{"formula": "In3AsSb2", "sg": "No. 1", "case": "neutral V_As, supercell of 36 atoms", "xc": "PBEsol", "remark": "doubtful: a label or description may not fit the structure that was computed", "mean outward relaxation of the nearest neighbours around the defect [Å]": -0.307}
{"formula": "MgBi4O8", "sg": "No. 2", "case": "neutral V_Bi (site 1 of 3), supercell of 26 atoms", "xc": "r²SCAN", "mean outward relaxation of the nearest neighbours around the defect [Å]": 0.415, "displacement d_max of the most displaced host atom [Å]": 0.597}
{"formula": "K5PdO2I", "sg": "No. 123", "case": "neutral V_I, supercell of 36 atoms", "xc": "r²SCAN", "mean outward relaxation of the nearest neighbours around the defect [Å]": 0.009, "displacement d_max of the most displaced host atom [Å]": 0.016}
{"formula": "SnGe11", "sg": "No. 157", "case": "neutral V_Ge (site 5 of 5), supercell of 36 atoms", "xc": "r²SCAN", "mean outward relaxation of the nearest neighbours around the defect [Å]": -0.181, "displacement d_max of the most displaced host atom [Å]": 0.265}
{"formula": "MnNi5Sb", "sg": "No. 123", "case": "neutral V_Sb, supercell of 28 atoms", "xc": "r²SCAN", "mean outward relaxation of the nearest neighbours around the defect [Å]": -0.030, "displacement d_max of the most displaced host atom [Å]": 0.038}
{"formula": "TaNiSi", "sg": "No. 62", "case": "neutral Si_Ni, supercell of 24 atoms", "xc": "r²SCAN", "mean outward relaxation of the nearest neighbours around the defect [Å]": 0.109, "displacement d_max of the most displaced host atom [Å]": 0.272}
{"formula": "ScTiPd2", "sg": "No. 123", "case": "neutral Ti_Sc, supercell of 32 atoms", "xc": "r²SCAN", "mean outward relaxation of the nearest neighbours around the defect [Å]": -0.070, "displacement d_max of the most displaced host atom [Å]": 0.133}
{"formula": "Ta4V3", "sg": "P6/mmm", "case": "neutral V vacancy, 28-atom cell", "xc": "r²SCAN", "remark": "doubtful: the result may have an error that comes from the set-up or the analysis", "mean outward relaxation of the nearest neighbours around the defect [Å]": -0.076}
{"formula": "HfAuAl", "sg": "P-6m2", "case": "neutral Au-on-Hf antisite, 36-atom cell", "xc": "r²SCAN", "mean outward relaxation of the nearest neighbours around the defect [Å]": -0.022, "displacement d_max of the most displaced host atom [Å]": 0.226}
{"formula": "InGaNAs", "sg": "No. 25", "case": "neutral V_As, supercell of 32 atoms", "xc": "r²SCAN", "mean outward relaxation of the nearest neighbours around the defect [Å]": -0.280, "displacement d_max of the most displaced host atom [Å]": 0.540}
{"formula": "NbWCrN3", "sg": "No. 8", "case": "neutral Cr_Nb, supercell of 24 atoms", "xc": "PBEsol", "mean outward relaxation of the nearest neighbours around the defect [Å]": -0.034, "displacement d_max of the most displaced host atom [Å]": 0.060}
{"formula": "Ge6S3SeTe2", "sg": "No. 1", "case": "neutral Ge_S (5-fold site), supercell of 24 atoms", "xc": "PBEsol", "mean outward relaxation of the nearest neighbours around the defect [Å]": -0.053, "displacement d_max of the most displaced host atom [Å]": 0.584}
{"formula": "Mg2CdZn5O8", "sg": "No. 160", "case": "neutral V_O (site 8 of 8), supercell of 48 atoms", "xc": "r²SCAN", "mean outward relaxation of the nearest neighbours around the defect [Å]": -0.240, "displacement d_max of the most displaced host atom [Å]": 0.296}
{"formula": "Ga5Al3P5As3", "sg": "No. 1", "case": "neutral V_Ga (site 2 of 5), supercell of 32 atoms", "xc": "r²SCAN", "mean outward relaxation of the nearest neighbours around the defect [Å]": 0.011, "displacement d_max of the most displaced host atom [Å]": 0.516}
{"formula": "Hf7ZrN6", "sg": "Pm", "case": "neutral N vacancy (site 5 of 6), 28-atom cell", "xc": "r²SCAN", "mean outward relaxation of the nearest neighbours around the defect [Å]": 0.022, "displacement d_max of the most displaced host atom [Å]": 0.117}
{"formula": "V2Fe3Ge", "sg": "No. 194", "case": "neutral v_V, supercell of 36 atoms", "xc": "r²SCAN", "remark": "doubtful", "mean outward relaxation of the nearest neighbours around the defect [Å]": -0.010, "displacement d_max of the most displaced host atom [Å]": 0.123}